{"formula": "amorphous In-Ga-Zn oxide (In:Ga:Zn = 3:1:1)", "case": "O atom (bonded to 3 In at 2.09 to 2.10 Å), defect-free, quenched sample 3", "xc": "r²SCAN", "remark": "such values missed their lab check; a learned potential made the glass", "¹⁷O C_Q [MHz]": 5.37, "EFG asymmetry parameter η": 0.49}